Computed values

Q: What does MACE-MPA-0 (machine-learned potential) give for TiNiGa (space group P-62m) (-1% equibiaxial strain in (10-10)) (remark: without LO-TO splitting)?
A: The highest Γ-point phonon frequency is 248 1/cm.

Q: What does DFT-PBEsol give for Ce2FeCo3P4 (space group C222)?
A: The formation energy from the elements is -1.08 eV atom⁻¹.

Q: What does hybrid DFT (HSE06) give for VMnAl (space group I4mm)?
A: The N(E) within ~0.2 eV of EF is 0.604 states/eV per atom and the Fermi velocity averaged over the Fermi surface is 3.960 10⁵ m/s.

Task: estimate the hybrid DFT (HSE06) result for CaPdAl6 (space group P4/mmm) (under biaxial strain of -2.4% in the (001) plane, other dimensions fixed).
Answer: theoretical band-gap energy 0.00 eV

Q: What does DFT-PBEsol give for Cu2AgAl3 (space group P4/mmm)?
A: The lowest zone-center optical phonon frequency (negative if imaginary) is 52.46 1/cm.

Q: What does DFT-PBEsol give for CuSnO2 (space group P6_3/mmc) (remark: without LO-TO splitting)?
A: The highest Γ-point phonon frequency is 508 1/cm.

Q: What does optB88-vdW give for MgAgCl3 (space group P-31m) (-1.2% equibiaxial strain in (11-20))?
A: The theoretical smallest direct gap is 3.167 eV.

Q: What does DFT (r2SCAN) give for In2GaPAs2 (space group Imm2)?
A: The formation energy from the elements is -0.40 eV atom⁻¹.